First-principles data

DFT-PBEsol gives a Hg substitutional on Al in fluorite-type platinum dialuminide (1 in every 16 substituted) a substitution energy E_sub of 1.63 eV.
DFT-r2SCAN predicts that a neutral Se vacancy (site 1 of 2) in Sn5HgSe6 [C2/m] (36-atom cell) has a D(E) averaged from about 0.4 eV below to about 0.4 eV above EF of 0.183 states/eV per atom.
r2SCAN+D3(BJ) gives a Ta substitutional on vanadium in H2VO3 [C2/c, monoclinic] (doped with 25% tantalum) a lattice constant a of 10.77 angstrom, a cell length b of 3.720 angstrom, a lattice parameter c of 6.186 angstrom, an average distance from the impurity site to its closest neighbour of 1.828 angstrom and a change in cell volume per atom of 1.927 %.
HISS gives the Zr3Te (110) surface [P4/mmm, tetragonal] (film thickness 5.2 Å) a D(E) averaged from about 0.2 eV below to about 0.2 eV above EF of 0.900 states/eV per atom.